When orthorhombic Ga2MgGeP4 [#31] is calculated with the study of doping limits (r²SCAN, against HSE06's band edges), the p-type doping limit above the valence-band top is 0.68 eV, the n-type doping limit below the conduction-band bottom is 0.73 eV and the lower doping limit is 0.68 eV.